## ordered Mg₁.₇₅Cd₀.₂₅Rh (C2/m), short dopant–dopant distance
rMS-RPBEl results
remark: doubtful: it includes the strain energy of another functional's geometry
pair interaction energy E_int (negative values indicate attraction): 0.026 eV

## Ge2MgSb7Te14 (Cm), far pair
rVV10 results
remark: doubtful: the reference from which the result counts may be unsound
pair interaction energy E_int (negative values indicate attraction): 0.083 eV

## Ga₆Al₂P₂SiSb₅ (P1), short dopant–dopant distance
WC results
remark: doubtful: it includes the strain energy of another functional's geometry
pair interaction energy E_int (negative values indicate attraction): 0.174 eV

## Ge₈SnSe₇ (P1), two widely spaced dopants
r2SCAN+rVV10 results
remark: doubtful
pair interaction energy E_int (negative values indicate attraction): -0.211 eV

## Zr₅TaAsN₅ (Cm), short dopant–dopant distance
LDA results
remark: doubtful: it includes the strain energy of another functional's geometry
pair interaction energy E_int (negative values indicate attraction): -1.226 eV

## In4Ga4SiP5Sb2 (Cm), close pair
PET-OMat-S+D3(BJ) (machine-learned potential) results
pair interaction energy E_int (negative values indicate attraction): -0.324 eV

## Ga₁₀Al₆PSe₁₃S₂ (P3m1), middle dopant–dopant configuration
PET-OMat-S+D3(BJ) (machine-learned potential) results
pair interaction energy E_int (negative values indicate attraction): 0.106 eV

## Li₂H₂Zn₂C₂SeO₇ (Cm), two widely spaced dopants
r2SCAN+D4 results
pair interaction energy E_int (negative values indicate attraction): -0.281 eV

## Sr₆Au₉Ag₃Al₁₀Cd₂ (P2), two widely spaced dopants
r2SCAN+SOC results
remark: doubtful: it includes the strain energy of another functional's geometry
pair interaction energy E_int (negative values indicate attraction): 0.087 eV

## Be13AsTe12 (P-1), middle pair
r2SCAN+D3(BJ) results
remark: doubtful
pair interaction energy E_int (negative values indicate attraction): 0.028 eV

## Sc-Co-Ni-Al compound Sc₂Co₇NiAl₂ (Pm), two widely spaced dopants
optPBE-vdW results
remark: doubtful: it includes the strain energy of another functional's geometry
pair interaction energy E_int (negative values indicate attraction): -0.019 eV

## LaMo11Ir4 (Immm), close pair
HSE12s results
remark: doubtful: it includes the strain energy of another functional's geometry
pair interaction energy E_int (negative values indicate attraction): -0.786 eV

## indium magnesium selenide (In₈MgSe₇) (Cm), short dopant–dopant distance
r2SCAN+SOC results
remark: doubtful: it includes the strain energy of another functional's geometry
pair interaction energy E_int (negative values indicate attraction): -1.332 eV

## strontium hafnium silicide (SrHf₁₄Si₉) (C2/m), middle dopant–dopant configuration
SCAN+rVV10 results
remark: doubtful: it includes the strain energy of another functional's geometry
pair interaction energy E_int (negative values indicate attraction): 0.052 eV

## La-Sc-Co-Pt compound La₆Sc₃CoPt₅ (Pm), middle dopant–dopant configuration
PET-MAD-S 1.6 (machine-learned potential) results
pair interaction energy E_int (negative values indicate attraction): -0.031 eV

## Mn-Ni-Pd-Ga compound Mn₂NiPd₉Ga₂ (Cm), two widely spaced dopants
r²SCAN results
remark: doubtful
pair interaction energy E_int (negative values indicate attraction): 0.089 eV

## Rb₂Sr₄Bi₂O₉F (Cm), two widely spaced dopants
SevenNet-0 (machine-learned potential) results
remark: doubtful: the cells may differ in a second way, such as a distortion that only some of them made, so their differences needn't come from the stated change
pair interaction energy E_int (negative values indicate attraction): -0.653 eV

## Ba-Y-Au-Ga compound Ba₇YAu₂Ga₂ (I4/mmm), short dopant–dopant distance
r²SCAN results
remark: doubtful
pair interaction energy E_int (negative values indicate attraction): 0.079 eV

## Sr4Pt2Cu6PbAs7 (Cm), middle pair
rev-vdW-DF2 results
remark: doubtful: it includes the strain energy of another functional's geometry
pair interaction energy E_int (negative values indicate attraction): -0.271 eV

## Pt₃Pd₃S₁₁Cl (C2/m), middle dopant–dopant configuration
r2SCAN+D3(BJ) results
pair interaction energy E_int (negative values indicate attraction): 0.396 eV

## magnesium gallium mercury telluride (Mg₂GaHg₅Te₈) (I4̄2m), two widely spaced dopants
MS-PBEl results
remark: doubtful: it includes the strain energy of another functional's geometry
pair interaction energy E_int (negative values indicate attraction): 0.560 eV

## Ta₉As₂Te₁₆ (P1), middle dopant–dopant configuration
HSE06+D3(BJ) results
remark: doubtful: it includes the strain energy of another functional's geometry
pair interaction energy E_int (negative values indicate attraction): 0.085 eV

## Cr-Fe-Ga compound CrFe₈Ga₃ (P1̄), middle dopant–dopant configuration
r²SCAN results
remark: doubtful: it includes the strain energy of another functional's geometry
pair interaction energy E_int (negative values indicate attraction): -0.088 eV

## indium iron selenide (In₇FeSe₈) (Pm), middle dopant–dopant configuration
rVV10 results
remark: doubtful
pair interaction energy E_int (negative values indicate attraction): -0.099 eV